First-principles data

Q: What does transition-state theory on optB88-vdW//r²SCAN+rVV10 give for the reaction Si-H* + Hf(OiPr)4 → Si-Hf(OiPr)3* + iPrOH (Hf(OiPr)4 = tetraisopropoxohafnium) on Si(100)-(2×1) with H-Si-Si-H surface dimers (one H per dimer atom) (2.36 nm² surface unit cell, gas-phase pressure of 10 Pa) (remark: r2SCAN+rVV10 missed its lab check on sticking probabilities; with estimated vibrations)?
A: The log10 of the net rate per site in s⁻¹, ignoring competing reactions (150 °C) is -6.2, the log10 of the net rate per site in s⁻¹, ignoring competing reactions (250 °C) is -5.4, the log10 of the net rate per site in s⁻¹, ignoring competing reactions (350 °C) is -4.9 and the log10 of the net rate per site in s⁻¹, ignoring competing reactions (450 °C) is -4.6.

Task: estimate the optB88-vdW//r²SCAN+rVV10 result for H2 adsorbed on a full inhibitor layer of C6H6 (bound by C6H6 → C6H5* + ½ H2; 2.7 per nm²) on clean W(110) (supercell area of 1.48 nm²) (remark: r2SCAN+rVV10 missed its lab check on layers' densities and losses).
Answer: molecular adsorption energy (negative if bound) -0.10 eV

Task: estimate the optB88-vdW//r²SCAN+rVV10 result for the reaction O-H* + HfCp(NMe2)3 → O-Hf(NMe2)3* + CpH (HfCp(NMe2)3 = (cyclopentadienyl)tris(dimethylamido)hafnium) on wurtzite CoO(0001) with 5.7 bridging OH per nm² (a model of cobalt's native oxide) (1.40 nm² cell) (remark: r2SCAN+rVV10 missed its lab check on barriers; a higher saddle may lie on the way; a lower path may exist; includes a rearrangement of the surface; this method nearly closes the oxide's gap).
Answer: activation barrier (from the adsorbed state) 0.78 eV

Q: What does transition-state theory on r²SCAN+rVV10 give for the reaction O-H* + HfCp(NMe2)3 → O-Hf(NMe2)3* + CpH (HfCp(NMe2)3 = (cyclopentadienyl)tris(dimethylamido)hafnium) on a-InGaZnO₄ with a surface OH coverage of 6.9 per nm² (1.16 nm² surface unit cell, gas-phase pressure of 10 Pa) (remark: this method missed its lab check on sticking probabilities; a higher saddle may lie on the way; crowded by its periodic images; one patch of a glass that a learned potential made; the slab has a lower form)?
A: The log10 of the net rate per site in s⁻¹, ignoring competing reactions (150 °C) is 3.9, the log10 of the net rate per site in s⁻¹, ignoring competing reactions (250 °C) is 4.1, the log10 of the net rate per site in s⁻¹, ignoring competing reactions (350 °C) is 4.0 and the log10 of the net rate per site in s⁻¹, ignoring competing reactions (450 °C) is 4.0.